Calculated properties

Formula & Symmetry & Theory & Near-Fermi-level density of states (DOS, window half-width ≈ 0.2 eV) [states/eV per atom] \\
\hline
tetragonal Ir$_6$HfZr & #123 & DFT-r2SCAN & 0.670 \\